DFT results

Calculations on HfCl4 adsorbed on a full inhibitor layer of aniline (bound by aniline → C6H6N* + ½ H2; 2.6 per nm²), less one molecule per cell, on clean molybdenum (110) surface (1.54 nm² surface unit cell) with r2SCAN+rVV10 yield a shortest distance from the molecule's Cl to the surface's Mo of 2.54 Å, a shortest distance from the molecule's Hf to the surface's Mo of 2.64 Å, a height of the precursor's Hf above the undisturbed layer's top heavy atom of 0.1 Å and a net Bader charge of the adsorbed molecule of -0.86 e.